{"formula": "Zr6C2N", "sg": "P-31m", "case": "Hf substituting for Zr, 1 in 18", "xc": "GAM", "remark": "doubtful: the cells may differ in a second way, such as a distortion that only some of them made, so their differences needn't come from the stated change", "D(E) averaged from about 0.4 eV below to about 0.4 eV above EF [states/eV per atom]": 0.743}
{"formula": "TaNbSn2S4Se4", "sg": "P-1, triclinic", "xc": "vdW-DF2", "D(E) averaged from about 0.4 eV below to about 0.4 eV above EF [states/eV per atom]": 0.366}